{"compound": "bare TiN(100) versus amorphous SiO2 with 4.1 OH per nm²", "system": "initial uptake of tricarbonyl(1,3-cyclohexadiene)ruthenium after the inhibitor acetic acid (100 Pa; a layer with a one-molecule gap in each cell wherever it stays), P_prec = 10 Pa", "method": "transition-state theory on r2SCAN+rVV10 (no better than guessing on published processes)", "remark": "this method missed its lab check on sticking probabilities; first steps on ideal surfaces, not a film's selectivity; one patch of a glass that a learned potential made; the limits are for a further step that takes 1 s or no time; the slab has a lower form; this approach missed its lab check on selectivity; uptake on TiN(100) is rough", "lower-bound estimate of the decadic logarithm of the uptake-rate ratio of TiN(100) to SiO2 at 150 °C": -0.1, "lower-bound estimate of the decadic logarithm of the uptake-rate ratio of TiN(100) to SiO2 at 250 °C": -3.0, "upper bound of the log10 uptake-rate ratio of TiN(100) to SiO2 at 150 °C": 7.0, "upper bound of the log10 uptake-rate ratio of TiN(100) to SiO2 at 250 °C": 5.1}